First-principles data

| Crystal | Space group | Method | Mean interatomic distance between cadmium and its 2 nearest neighbouring atoms [Å] |
|---|---|---|---|
| CdPbTa2O7 | #74 | HSE06 hybrid DFT | 2.133 |
| CdHg5O6 | #2 | r2SCAN+D3(BJ) | 2.216 |
| Cd7HgO8 | #65 | r2SCAN+D3(BJ) | 2.343 |